Simulation summary

[r²SCAN] Zr9Mo4B (P63/mmc): elongation of the equilibrium crystal shape = 1.09, particle flatness (Wulff model) = 1, largest {hkl} Wulff area fraction = 19 %, weighted surface energy of the Wulff shape = 2.13 J/m^2, formation energy of a 5-nanometer particle = 0.187 eV per atom, sphericity (Wulff construction) = 0.98
[r2SCAN+U] Fe13 Mn17 O40 (P-1): mean atomic volume = 11.1 Å³ per atom